Q: What does transition-state theory on HSE06-D3(BJ)//r2SCAN+rVV10 give for (cyclopentadienyl)indium adsorbed on a full inhibitor layer of (dimethylamino)trimethylsilane (bound by SiMe3(NMe2) + H* → SiC3H9* + C2H7N; 2.8 per nm²) on amorphous SiO2 with 4.1 OH per nm² (1.45 nm² cell) (remark: not checked against measurements; one patch of a glass that a learned potential made; the slab has a lower form; with estimated vibrations)?
A: The activation energy for molecular desorption from the Arrhenius equation at 250 °C is 0.37 eV, the log10[k_des,mol (s⁻¹)] at 150 °C is 11.7, the log10[k_des,mol (s⁻¹)] at 250 °C is 12.6 and the log10[k_des,mol (s⁻¹)] at 350 °C is 13.1.

Task: estimate the ωB97X-D3(BJ) result for the transition state of the gas-phase abstraction Rh(acac)(cod) + H → Rh(CH3C(O)CHC(CH2)O)(cod) + H2 (doublet path; acac: acetylacetonate, cod: 1,5-cyclooctadiene).
Answer: d(C–H) of the breaking bond 1.32 angstrom, MBO of the breaking C–H bond 0.51, interatomic distance of the nascent H-H bond 0.96 angstrom and Mayer bond order of the forming H-H bond 0.48

Task: estimate the PBE0-D3(BJ)//ωB97X-D3(BJ) result for the gas-phase dissociative ionization e⁻ + ZnH(NHtBu) → Zn(NHtBu)⁺ + H + 2 e⁻ (remark: not checked against measurements).
Answer: thermodynamic threshold energy at 0 K 10.67 eV

Q: What does HISS give for a threefold-coordinated Si atom bonded to one Ge, one O and one Si near the interface of SiO2 with Si0.5Ge0.5(001) pseudomorphically strained to Si (0.7 Å from interface 2 on the Si0.5Ge0.5 side) (remark: one site in one model; the same calculation in HSE06 failed its lab check on Si and SiC)?
A: The thermodynamic charge-state transition energy (+1/0) from the valence band top of Si0.5Ge0.5 is 0.21 eV.

Task: estimate the transition-state theory on HSE06-D3(BJ)//r2SCAN+rVV10 result for the reaction O-[C4H12NSi]* + Ti(NMe2)4 → O-Ti(NMe2)3* + [C4H12NSi]NMe2* (Ti(NMe2)4 = tetrakis(dimethylamido)titanium) at a full inhibitor layer of bis(dimethylamino)dimethylsilane (bound by SiMe2(NMe2)2 + H* → SiC4H12N* + C2H7N; 2.0 per nm²), less one molecule per cell, on amorphous TiO2 surface with an OH density of 4.1 nm⁻² (1.46 nm² periodic slab, gas held at 10 Pa) (remark: not checked against measurements; from a constrained structure, not a true saddle; one patch of a glass that a learned potential made; the true top may be higher; with estimated vibrations).
Answer: log10 of the forward rate constant from the adsorbed state (s⁻¹) at 250 °C -5.7

Task: estimate the HSE06 result for tetragonal (P42/nmc) Hf0.5Zr0.5O2 with Ba on 9.38% of the cation sites and compensating vacancies on 4.69% of the O sites (stress-free, one quasi-random Zr15Hf14Ba3O61 cell) (remark: not checked against measurements; the tetragonal cell is distorted, and is tetragonal only on average).
Answer: mean optical dielectric constant 4.44

Q: What does HSE06 ΔSCF on r2SCAN geometries give for an O atom (of a hydroxyl; neighbours Ga at 1.87 Å (which has 4 O), In at 2.17 Å (6 O); H at 1.016 Å; 1.02 Å from the defect) at interstitial H (charge +1; as a hydroxyl; nearest metals Ga at 2.3 Å, In at 2.5 Å, Ga at 2.7 Å, Ga at 2.8 Å and In at 3.1 Å) in In-Ga-O in the amorphous phase (In:Ga at. ratio 1:2) (remark: a learned potential made the glass; without the cell's charged background, about 0.2 eV higher per unit of positive charge)?
A: The O 1s core-level binding energy shift relative to the O average in the defect-free film is 1.17 eV.

Q: What does rev-vdW-DF2 give for a 3-atom Fe cluster on bare monoclinic HfO2(-111) (lowest form found, unreacted with the surface) (remark: the same calculation in r2SCAN+rVV10 missed its lab check)?
A: The formation energy per metal atom (reference: bulk metal) is 2.09 eV and the per-atom atomisation energy of the adsorbed cluster into gas-phase atoms, leaving the clean slab is 2.95 eV.

Q: What does ωB97M-V//ωB97X-D3(BJ) give for gaseous BHMe2 (name: dimethylborane)?
A: The H 1s weight in the hole orbital created by vertical ionization is 43 %, the C 2p weight in the hole orbital created by vertical ionization is 31 %, the B 2p weight in the hole orbital created by vertical ionization is 22 % and the hole-orbital RMS radius (vertical ionisation) is 1.7 angstrom.

Q: What does LAK on r2SCAN geometries give for interstitial H (charge 0; as H on metal; nearest metals Zn at 1.7 Å, Zn at 1.7 Å, Zn at 2.6 Å, Zn at 2.7 Å and Zn at 3.0 Å) in a-InGaZnO4 cooled at a rate of 270 × 10¹² K/s (remark: not checked against measurements; a learned potential made the glass; this form is never the stable one in HSE06)?
A: The standard deviation of the complete electron paramagnetic resonance line shape from hyperfine coupling to indium, gallium and hydrogen nuclei is 9.7 mT, the standard deviation of the complete electron paramagnetic resonance line shape from hyperfine coupling to all indium, gallium and hydrogen nuclei but the single largest contributor is 3.2 mT and the spin participation number divided by the number of atoms in the cell (N ≈ 170) is 0.048.

Task: estimate the HSE06 result for an O atom (bonded to 3 Hf at 1.92 to 2.13 Å; 3.9 Å from the defect's centre; 3.2 Å into the amorphous HfO2 from the interface) at an O vacancy (charge +2; 5.5 Å into the amorphous HfO2 from the interface) in a stack of all-amorphous HfO2-on-SiO2 stack (remark: one small model of the interface).
Answer: ground-state intrinsic atomic orbital (IAO) charge on the oxygen atom -0.65 e

Task: estimate the optB88-vdW//rev-vdW-DF2 result for cyclo[CH2CH2CH2CHCH]/IrSi(011), Si-terminated (axes b < a < c) (remark: the same calculation in rev-vdW-DF2 missed its lab check).
Answer: surface binding energy of the adsorbate, E_b (negative if bound) -1.25 eV and formation energy w.r.t. CH4(g) + H2(g) 3.55 eV

Task: estimate the scalar-relativistic r2SCAN result for a single gas-phase pair of neutral Zn and Rh atoms (ΔE = E_pair − ΣE_atom, lowest electronic state identified) (remark: not checked against measurements).
Answer: interaction energy at a separation of 0.3 Å 8509.0 eV, interaction energy at a separation of 0.35 Å 5712.5 eV, interaction energy at a separation of 0.4 Å 3956.4 eV, interaction energy at a separation of 0.45 Å 2845.3 eV, interaction energy at a separation of 0.5 Å 2074.4 eV and interaction energy at a separation of 0.6 Å 1079.9 eV

Q: What does transition-state theory on optB88-vdW//r2SCAN+rVV10 give for MoCl5 adsorbed on a full inhibitor layer of HCOOH (bound by HCOOH + NH2* → CHO2* + NH3; 4.3 per nm²) on a-Si3N4 surface bearing 4.3 NH2 groups and 4.3 NH groups per nm² (1.16 nm² periodic slab, gas held at 10 Pa) (remark: not checked against measurements; one patch of a glass that a learned potential made; the slab has a lower form; with estimated vibrations)?
A: The log10 θ_eq of the intact molecule at 400 °C, neglecting reactions is -5.0.

Task: estimate the RPBE//rev-vdW-DF2 result for NH2 adsorbed on Ru(10-15) (remark: the same calculation in rev-vdW-DF2 missed its lab check).
Answer: formation energy w.r.t. NH3(g) + H2(g) -0.83 eV

Task: estimate the DD-RSH-CAM result for interstitial Ag in 2H-MoS2 (space group P63/mmc).
Answer: closest silver–sulfur distance, charge state +1 2.54 angstrom and closest silver–sulfur distance, charge state 0 2.54 angstrom